r2SCAN+SOC predicts that a neutral Pb-on-Mg antisite defect (Pb_Mg) (site 3 of 3) in Mg3Pb4S3Se4 (R3m) (vs. pure elements, 42 atoms/cell) (remark: doubtful: it includes the strain energy of another functional's geometry) has an E_f of 1.93 eV.

DFT (r2SCAN) predicts that a neutral Pt monovacancy (V_Pt) (next to 5 Al, 3 Cu and 3 Pt) in Pt4Cu3Al3 (P3m1) (vs. pure elements, 30 atoms/cell) has an E_f of 2.45 eV.

DFT (LDA) predicts that a neutral Hf monovacancy (V_Hf) (site 1 of 2) in ScHf2ZrN4 (P2/m) (vs. pure elements, 32 atoms/cell) (remark: doubtful: it includes the strain energy of another functional's geometry) has an E_f of 4.27 eV.

PET-OMat-S (machine-learned potential) gives a neutral Li interstitial (Li_i) in SiTe2 (C2/c) (tellurium-rich, 36 atoms/cell) (remark: doubtful: it includes the strain energy of another functional's geometry) an E_f of -1.36 eV.

PET-OMat-S (machine-learned potential) gives a neutral Al vacancy (13-fold site) in RhZn2Al6 (P31m) (27-atom cell, from the pure elements) an E_f of 0.56 eV.

r2SCAN+rVV10 predicts that a neutral La monovacancy (V_La) in orthorhombic LaMnO3 (vs. pure elements, 40 atoms/cell) has an E_f of 7.61 eV.

DFT (r2SCAN) predicts that a neutral Ta monovacancy (V_Ta) in TaW2Mo (F-43m) (vs. pure elements, 32 atoms/cell) has an E_f of 4.62 eV.

hybrid DFT (HSE06) gives a neutral Li interstitial (Li_i) in Pb5S2Se2Te (Cm) (vs. pure elements, 30 atoms/cell) (remark: doubtful: it includes the strain energy of another functional's geometry) an E_f of -0.32 eV.